Simulation summary

Within PBEsol, wurtzite ZnSe [P63mc] (at 1 GPa) is found to have a mean electron effective mass of 0.10 electron masses. When ZnSe (F-43m) at ambient pressure is measured, the electron mass is 0.14 m_e (298 K).

Within PBE, perovskite MgKF3 (external pressure of 6 GPa) is found to have a mean electron effective mass of 0.52 electron masses.